crystal & space group & method & remark & result \\
\hline
CsZrI3 & P63/mmc & r2SCAN+rVV10 & - & largest atomic moment 0.62 μB; magnetisation 0.00 T; size of the spin polarisation at Fermi level 0.0 %; lead of parallel spins over the best other order -9 meV per magnetic atom \\
LuTe & P-6m2 & DFT-r2SCAN & - & largest atomic moment 0.28 μB; magnetisation 0.17 T; size of the spin polarisation at Fermi level 32 %; lead of parallel spins over the best other order 13.6 meV per magnetic atom \\
filled skutterudite As$_{12}$BaFe$_4$ & - & DFT-r2SCAN & - & largest atomic moment 0.88 μB; magnetisation 0.08 T; size of the spin polarisation at Fermi level 95 %; lead of parallel spins over the best other order 15 meV per magnetic atom \\
AsMnTl & P4/nmm, #129 & r2SCAN+rVV10 & - & largest atomic moment 3.85 μB; magnetisation 0.00 T; size of the spin polarisation at Fermi level 0.0 %; lead of parallel spins over the best other order -346.5 meV per magnetic atom \\
LiO$_4$PV & P4$_1$22, #91 & r2SCAN+U & - & largest atomic moment 2.17 μB; magnetisation 0.00 T; lead of parallel spins over the best other order -193 meV per magnetic atom \\
AgBa$_2$H$_6$ & Fm$\bar{3}$m, #225 & DFT-r2SCAN & the magnetic order is undecided & largest atomic moment 0.07 μB; magnetisation 0.02 T; size of the spin polarisation at Fermi level 15 % \\
BeGa$_2$Tc & I4/mmm, #139 & DFT-r2SCAN & - & largest atomic moment 0.73 μB; magnetisation 0.00 T; size of the spin polarisation at Fermi level 0.0 %; lead of parallel spins over the best other order -8 meV per magnetic atom \\
Eu$_3$MgO$_8$Si$_2$ & P2$_1$/c, #14 & DFT-r2SCAN & - & largest atomic moment 6.70 μB; magnetisation 1.22 T; size of the spin polarisation at Fermi level 91 %; lead of parallel spins over the best other order 7 meV per magnetic atom \\